First-principles data

formula  space group  case  method  remark  hole effective mass mh* harmonically averaged over directions [m_e]
triclinic C₅H₄N₂O₃S₂  P1̄, #2  (001) in-plane biaxial strain of -3.6%  rVV10  doubtful  1.752
monoclinic XeC₂O₄F₂  C2/m, #12  -  rVV10  doubtful  4.949